DFT results

We ran r2SCAN meta-GGA on Pt<sub>2</sub>Co<sub>3</sub>Rh (Pmm2) and found that its density is 14.05 g/cm3, its mean distance to the closest neighbouring atom is 2.561 Å, its lattice parameter a is 2.692 Å, its b-axis length is 3.574 Å, its lattice parameter c is 8.229 Å and its mean Pt-site bond distance (CN = 12) is 2.722 Å.
When CaLa<sub>2</sub>MnO<sub>6</sub> (R-3) is calculated with DFT (PBEsol), the density is 6.083 g/cm3, the mean distance to the closest neighbouring atom is 2.028 Å, the lattice parameter a is 5.763 Å, the lattice parameter c is 13.35 Å and the mean Ca-site bond distance (CN = 6) is 2.242 Å.
When Nb<sub>2</sub>Ta<sub>4</sub>Mo<sub>3</sub> (P-3m1) is calculated with r2SCAN meta-GGA, the density is 12.93 g/cm3, the mean distance to the closest neighbouring atom is 2.736 Å, the lattice parameter a is 4.620 Å, the lattice parameter c is 8.322 Å and the mean Ta-site bond distance (CN = 8) is 2.821 Å.
When AlSnSb (P-3m1) is calculated with r2SCAN meta-GGA, the density is 4.633 g/cm3, the mean distance to the closest neighbouring atom is 2.698 Å, the lattice parameter a is 4.485 Å, the lattice parameter c is 11.01 Å and the mean Sn-site bond distance (CN = 4) is 2.790 Å.
We ran rev-vdW-DF2 on HfNbPt2S8 (P2/m) and found that its density is 6.381 g/cm3, its mean distance to the closest neighbouring atom is 2.443 Å, its lattice parameter a is 8.053 Å, its b-axis length is 3.561 Å, its lattice parameter c is 8.337 Å and its angle β between the conventional lattice vectors a and c is 92.26 deg.
When MoPt5 (P-62m) is calculated with DFT (PBEsol), the density is 19.81 g/cm3, the mean distance to the closest neighbouring atom is 2.739 Å, the lattice parameter a is 4.778 Å, the lattice parameter c is 4.543 Å and the mean Pt-site bond distance (CN = 12) is 2.768 Å.
We ran DFT (PBEsol) on lutetium dodecaboride (Fm-3m) and found that its density is 4.965 g/cm3, its mean distance to the closest neighbouring atom is 1.779 Å, its lattice parameter a is 7.415 Å and its mean Lu-site bond distance (CN = 24) is 2.755 Å. In experiments on it, the density is 4.866 g/cm³ (X-ray density) and a = 7.464 Å (UB12 type).
When BaSrHgPb (F-43m) is calculated with r2SCAN meta-GGA, the density is 7.350 g/cm3, the mean distance to the closest neighbouring atom is 3.594 Å, the lattice parameter a is 8.300 Å and the mean Pb-site bond distance (CN = 8) is 3.594 Å.